Compound & System & Theory & Remark & Peak position of the electron-impact ionization cross section [eV] \\
\hline
gaseous GeFCl2 & name: dichlorofluorogermyl radical & binary-encounter-Bethe (BEB) theory on Hartree-Fock orbitals with an ωB97M-V threshold & not checked against measurements & 77 \\